At the derived from HSE06, and from the study of self-trapping (r2SCAN, with the carrier's self-interaction removed), with any spin-orbit correction level, CaMgGe2O6 (space group C2/c) shows a computed band gap, with any spin-orbit shift, less the depth of the self-trapped hole's level of 3.13 eV. According to r²SCAN, ordered Co3Ge0.5Si0.5 (space group P4/mmm) has a volume of 11.0 Å³/atom. At the RPBE level, the (100) surface of Ni2SiO4 (space group Fd-3m) shows an adsorption energy of OOH by RPBE of 3.407 eV. According to r²SCAN, a (101) slab of PrRhGe (space group Pnma) (remark: on (101), C next to Pr, H to Rh) has an energy of CH4's fragments side by side in r2SCAN of 0.24 eV. According to HSE, half-Heusler LiMgP (space group F-43m) has a formation energy of -0.87 eV/atom. According to r2SCAN, averaged at 300 K, over all directions, SrAl2S4 (strontium thioaluminate) (space group Cccm) has a mean hole mass of 1.07 mₑ. According to r²SCAN, a (1-21) slab of Zr13Zn2 (space group P-1) has a work function of 4.05 eV. At the HSE06+D3 level, Ag2ZnSiTe4 (space group I-42m) shows a net magnetic moment of 0.00 μB/atom. At the r²SCAN level, Y7Zr8IrN16 (space group P-1) shows a net magnetic moment of 0.00 μB/atom. At the the study of a defect (r2SCAN+rVV10, against HSE06's band edges) level, the K_Ge defect in ordered Sn0.125Ge0.875Te (space group R3m) shows a defect's formation energy in mid-gap, under the growth that favours it of 0.23 eV. At the r²SCAN level, Cs2AgF4 (space group Cmce) shows a bulk modulus of 31 GPa. According to r²SCAN, Mg3WO6 (space group P2_1/c) has a bulk modulus of 155 GPa.